Calculated properties

amorphous form of Ga2O3, Ga atom (bonded to 5 O; 2.79 Å from the defect) at interstitial H (charge +1; as a hydroxyl; nearest metals Ga at 2.4 Å, Ga at 2.5 Å, Ga at 2.8 Å, Ga at 3.0 Å and Ga at 3.1 Å) by LAK on r2SCAN geometries (remark: such values missed their lab check; a learned potential made the glass; includes a lasting rearrangement of the glass) => ⁷¹Ga quadrupole coupling constant (C_Q) -16.2 MHz